{"formula": "CrB-type yttrium monosilicide", "case": "[010] axis strained by -4.5%, remaining dimensions unchanged", "expt.": "unstrained YSi (Cmcm): band gap = 0 eV (metallic, no gap)", "xc": "HSE", "calculated band gap [eV]": 0.0}
{"formula": "NiAs-type TiAs", "sg": "P63/mmc", "xc": "GGA-PBEsol", "resistivity at 300 K [μΩ cm]": 38}
{"formula": "LuScIn₄S₈", "sg": "C2/m", "xc": "r²SCAN", "lattice constant a [Å]": 13.56, "lattice constant b [Å]": 7.732, "lattice constant c [Å]": 7.794, "density [g/cm³]": 4.639, "mean distance to the nearest neighbour [Å]": 2.585, "β of the conventional cell [°]": 124.9}
{"formula": "MgCd₂Zn₅Se₈", "sg": "P3m1", "xc": "GGA-PBEsol", "elastic constant C33 [GPa]": 108.7, "elastic constant C44 [GPa]": 17.05, "Poisson's ratio (Hill average)": 0.337, "longitudinal speed of sound in a polycrystal [km/s]": 4.072, "transverse speed of sound in a polycrystal [km/s]": 2.018, "elastic Debye temperature [K]": 233.1}
{"formula": "LiCu2BiS4", "sg": "I-42m", "case": "-1.5% biaxial strain in the (001) plane", "xc": "PET-MAD-S 1.6 (machine-learned potential)", "energy relative to the unstrained cell [meV/atom]": 1.516, "mean in-plane stress, positive in tension [GPa]": -0.789}
{"formula": "Hf₂SbS", "sg": "R3m", "xc": "GGA-PBEsol", "bulk modulus [GPa]": 130}
{"formula": "Ba2Y2Zn3Ag5", "sg": "P1", "xc": "PET-OMat-S (machine-learned potential)", "formation energy [eV/atom]": -0.3}
{"formula": "Sc₂GaSi₂", "sg": "P4/mbm", "xc": "HSE", "lowest optical phonon at the zone centre (negative if imaginary) [cm⁻¹]": 93.77}
{"formula": "Zn₂Hg₂SSe₃", "sg": "P3m1", "xc": "GGA-PBEsol", "lowest optical phonon at the zone centre (negative if imaginary) [cm⁻¹]": 23.71}
{"formula": "HfAsP", "sg": "P4/nmm", "xc": "GGA-PBEsol", "bulk modulus [GPa]": 132}
{"formula": "HfTi₂C₃", "sg": "P3̄m1", "case": "10 GPa", "xc": "AM05", "density of states within about 0.4 eV of the Fermi level [states/eV per atom]": 0.129}
{"formula": "ordered MnS₀.₂₅Se₀.₇₅", "sg": "Cm", "xc": "r²SCAN", "remark": "not the ground state", "density [g/cm³]": 4.049, "mean distance to the nearest neighbour [Å]": 2.503, "lattice constant a [Å]": 13.73, "lattice constant b [Å]": 4.137, "lattice constant c [Å]": 7.168, "β of the conventional cell [°]": 100.1}
{"formula": "MgSc2HfO6", "sg": "R-3", "xc": "HSE", "density [g/cm³]": 5.318, "mean distance to the nearest neighbour [Å]": 2.063, "lattice constant a [Å]": 5.394, "lattice constant c [Å]": 14.45, "mean distance from the Sc site to its 3 nearest neighbours [Å]": 2.051}
{"formula": "Ir₂RhPt", "sg": "Pmm2", "xc": "PET-OMat-S (machine-learned potential)", "shear modulus (Hill average) [GPa]": 149.3, "Young's modulus (Hill average) [GPa]": 381.4, "Poisson's ratio (Hill average)": 0.278, "longitudinal speed of sound in a polycrystal [km/s]": 5.005, "transverse speed of sound in a polycrystal [km/s]": 2.778, "elastic Debye temperature [K]": 376.5}
{"formula": "Zn₆SSeTe₄", "sg": "P3m1", "xc": "Stillinger-Weber (force field)", "bulk modulus [GPa]": 75}
{"formula": "Be2Cd2HgSe5", "sg": "R3m", "xc": "r²SCAN", "lowest optical phonon at the zone centre (negative if imaginary) [cm⁻¹]": 14.20}
{"formula": "LiTiPdGa", "sg": "F-43m", "xc": "GGA-PBEsol", "lowest optical phonon at the zone centre (negative if imaginary) [cm⁻¹]": 186.3, "mean electronic relative permittivity": 23.17, "mean lattice thermal conductivity at 300 K [W/(m K)]": 16.26, "mean lattice thermal conductivity at 300 K with a single isotope of each element [W/(m K)]": 17.21, "long-wavelength refractive index (mean over directions)": 4.814, "birefringence (extraordinary less ordinary index)": 0.000}
{"formula": "ScAl₂In₃Se₆", "sg": "Cm", "xc": "GGA-PBEsol", "mean distance from Sc to its 6 nearest neighbours [Å]": 2.696, "mean distance from Al to its 6 nearest neighbours [Å]": 2.573}
{"formula": "chalcopyrite silver aluminum selenide", "case": "1 GPa", "xc": "GGA-PBEsol", "remark": "without LO-TO splitting", "highest zone-center phonon [cm-1]": 359}
{"formula": "La₂CuAuZn₄Ge₂", "sg": "Amm2", "xc": "AM05", "density of states within about 0.4 eV of the Fermi level [states/eV per atom]": 0.402}
{"formula": "KHSe", "sg": "I4mm", "xc": "HSE", "calculated band gap [eV]": 3.4}
{"formula": "HgMg₃S₃Se", "sg": "R3m", "xc": "PET-OMAD-S (machine-learned potential)", "volume [Å³/atom]": 24}
{"formula": "PbBiO₂F", "sg": "P2₁/m", "xc": "HSE", "calculated smallest direct gap [eV]": 3.482}
{"formula": "GeSi₂", "sg": "P3̄m1", "case": "-1.5% (0001) biaxial strain", "xc": "SCAN+rVV10", "volume [Å³/atom]": 20}